Calculated properties

When a sheet of Hf1 S6 Ta1 Zr1 in P312, #149 (2 monolayers) is calculated with r2SCAN+SOC, the work function φ is 5.29 eV.
We ran DFT (r2SCAN) on the (100) surface of KRh2P2 in I4/mmm (5.8 Å film) and found that its average nearest-neighbour interatomic distance is 2.499 Å, its slab thickness d between the centres of the outermost atoms is 4.103 Å and its shortest interatomic distance is 2.230 Å.
We ran DFT (r2SCAN) on an Ag1 Ba1 Zn2(11-20) slab in R-3m, #166 (4.5 Å thick film) and found that its average nearest-neighbour interatomic distance is 2.800 Å, its slab thickness d between the centres of the outermost atoms is 2.455 Å and its shortest interatomic distance is 2.619 Å.
We ran DFT (PBEsol) on an O1 Si1 Ti3(110) slab in Cmcm, #63 (6.0 Å thick film) and found that its surface energy γ is 2.28 J/m².
When I1 Sb1 Zn1 in Cmcm, #63 is calculated with HSE12+SOC, the calculated E_gap is 1.38 eV.
When a Cu1 P2 Zr1(100) slab in P4/nmm, #129 (7.1 Å thick film) is calculated with DFT (PBEsol), the surface energy γ is 1.59 J/m².
We ran optB88-vdW on a neutral Sr vacancy in SrCaMnO4 in I4mm (28-atom cell) (remark: doubtful: the moment doesn't fit the electron count, so bands are partly filled on this k-mesh) and found that its net μ_spin per cell is 0.572 Bohr magnetons and its largest local spin magnetic moment μ_spin is 2.229 Bohr magnetons.
When Hf1 N1 Ti1 in P3m1, #156 is calculated with DFT (r2SCAN), the D(E) averaged from about 0.4 eV below to about 0.4 eV above EF is 0.687 states/eV per atom.